First-principles data

* molybdenum in Im-3m, decohesion at a (100) layer of tellurium atoms substituting for molybdenum, tellurium sheet concentration 2.52/nm², equivalent to 1 in every 4 primitive planar cells, neutral supercell, split at an interlayer distance of 1.58 Å: RPBE on rescaled r2SCAN geometries (remark: the same calculation in r2SCAN missed its lab check; may be of another magnetic state) relaxed ΔW_sep per Te atom (bulk-to-surface E_seg, negative if embrittling) -3.43 eV, relative change in relaxed W_sep vs. the pure crystal -22.9 %